Calculations on Mo₂NbTi [C2/m] (+1.5% [001]/[010] shear strain) with LDA yield an electronic density of states near the Fermi level (within about 0.2 eV) of 1.061 states/eV per atom, an average v_F of 4.790 10⁵ m/s, an elastic strain energy of 0.891 meV atom⁻¹ and a τ of 1.214 GPa. With r²SCAN, we obtain for Au₂P₂Pb [Cmcm] (remark: without LO-TO splitting) a top zone-centre optical mode of 519 cm-1. With MACE-MPA-0 (machine-learned potential), we obtain for TiVFe2 [P4/mmm] (-1% biaxial strain in the (001) plane) an elastic strain energy of 1.977 meV atom⁻¹ and a mean biaxial stress (tension positive) of -2.574 GPa. With r²SCAN, we obtain for InSe [P6₃/mmc] (initialized in the wurtzite phase) an electronic density of states near the Fermi level (within about 0.2 eV) of 0.471 states/eV per atom and an average v_F of 6.319 10⁵ m/s. Calculations on AsMgPSn [R3m] with GGA-PBEsol (remark: doubtful) yield an electronic density of states near the Fermi level (within about 0.2 eV) of 0.138 states/eV per atom. Calculations on ordered Ga₀.₅Al₀.₅N [P3m1] (-0.75% isotropic strain within the (112̄0) plane) with HSE06@PBE yield a theoretical direct gap E_g,dir of 4.059 eV. Experimentally, AlCuO2 (delafossite, R-3m) has a density of 5.06 g/cm³. Calculations on AlCuO₂ [R3m] with GGA-PBEsol yield a volumetric mass density of 4.625 g/cm^3, a mean nearest-neighbour (NN) spacing of 1.822 Å, a length of lattice vector a of 3.117 Å, a c of 15.69 Å and a mean Al-site bond distance (CN = 4) of 1.828 Å. Calculations on a two-dimensional crystal of ordered In₀.₅Ga₀.₅S (ε_yy = +3%, other strain components zero, y in-plane and ⊥ shortest lattice vector) with GGA-PBE (remark: doubtful) yield an E_vac − E_CBM of 4.4 eV.